Calculated properties

| compound | symmetry | system | functional | remark | E_f [eV atom⁻¹] |
|---|---|---|---|---|---|
| ordered AlP0.25As0.25Sb0.5 | Ama2, orthorhombic | - | PBE | doubtful: it includes the strain energy of another functional's geometry | -0.32 |
| CHf2S2 | I4/mmm, tetragonal | - | LDA | - | -0.89 |
| aluminum nitride | - | 2D slab | r2SCAN | - | -1.04 |
| AsBi5Se3Te3 | P3m1, trigonal | - | rVV10 | - | -0.26 |
| ordered Sn0.25Si0.75O2 | C2, monoclinic | - | r2SCAN | doubtful: it includes the strain energy of another functional's geometry | -2.65 |
| ordered ZnS0.25Se0.25Te0.5 | P2/m, monoclinic | - | MACE-MPA-0 (machine-learned potential) | - | -0.30 |
| La7Ir3 | P63mc | - | MACE-MPA-0 (machine-learned potential) | - | -0.59 |
| Be3SSe5Zn3 | P3m1, trigonal | - | PET-OMAD-S (machine-learned potential) | - | -0.73 |
| CeNiSn | Pnma | - | MACE-MPA-0 (machine-learned potential) | - | -0.59 |
| RbBi2 | Fd-3m | - | PBEsol+D3(BJ) | doubtful: it includes the strain energy of another functional's geometry | -0.34 |
| Li4AgF5 | I4/mmm | - | PBEsol | - | -2.41 |
| B2Ca2HgO6 | R-3m, rhombohedral | - | MACE-MPA-0 (machine-learned potential) | - | -2.36 |